Simulation summary

* tetragonal Mg5La4Y (P4/mmm), (101)-oriented surface, 11.4 Å film: BLYP density of states within about 0.2 eV of the Fermi level 1.190 states/eV per atom
* tetragonal AgSn (I4/m): HSE12s density of states within about 0.2 eV of the Fermi level 0.322 states/eV per atom
* monoclinic MgGa5 (C2/m), (010)-oriented surface, 8.0 Å film: HSE06 density of states within about 0.2 eV of the Fermi level 0.332 states/eV per atom
* orthorhombic Rh6Zn5B (Immm), (001)-oriented surface, 18.4 Å film: vdW-DF2 density of states within about 0.2 eV of the Fermi level 0.573 states/eV per atom
* tetragonal CoPtNi2 (I-4m2), (100)-oriented surface, 9.0 Å film: HSE06 (remark: doubtful: the run may have ended in a false, metastable or unconverged electronic or spin state) density of states within about 0.2 eV of the Fermi level 0.224 states/eV per atom, spin polarisation near the Fermi level -9.44 %, largest spin moment on one atom 2.403 μB
* orthorhombic Sr4Ag (Fdd2), (010)-oriented surface, 3.8 Å film: HSE06 density of states within about 0.2 eV of the Fermi level 1.207 states/eV per atom
* Mg2HfZn3, thin (101)-oriented layer, about 12 Å thick ({310} on the underlying cubic axes), with In for the outermost Mg: PBEsol density of states within about 0.2 eV of the Fermi level 0.541 states/eV per atom
* CaMgAu2, (10-10) film, about 9 Å thick (on the ordered crystal's own axes): HSE06 density of states within about 0.2 eV of the Fermi level 0.348 states/eV per atom
* tetragonal Mn2AlSi (P4/mmm), (110)-oriented surface, 4.1 Å film: r²SCAN+rVV10 density of states within about 0.2 eV of the Fermi level 0.684 states/eV per atom, spin polarisation near the Fermi level -41.98 %, largest spin moment on one atom 3.371 μB
* tetragonal BaIr4In6 (I-42m), (100)-oriented surface, 10.5 Å film: optB88-vdW density of states within about 0.2 eV of the Fermi level 0.680 states/eV per atom
* tetragonal HfZr2CN2 (I4/mmm), (110)-oriented surface, 6.9 Å film: r2SCAN density of states within about 0.2 eV of the Fermi level 0.211 states/eV per atom
* orthorhombic HfCoAs (Pnma), (001)-oriented surface, 10.7 Å film: PBEsol density of states within about 0.2 eV of the Fermi level 0.610 states/eV per atom